Calculated properties

Mg<sub>2</sub>SnO<sub>4</sub> (Pbam) (for T = 600 K) was studied in DFT-r2SCAN, where its cubic forces at classical thermal displacements percent of harmonic equals 20, its four phonon percent of heat carrying phonons scattering equals 14 and its tunnelling percent of conductivity equals 14.
NaUO<sub>3</sub> (Pnma) (for T = 300 K) was studied in r²SCAN+U, where its cubic forces at classical thermal displacements percent of harmonic equals 15, its four phonon percent of heat carrying phonons scattering equals 11 and its tunnelling percent of conductivity equals 14.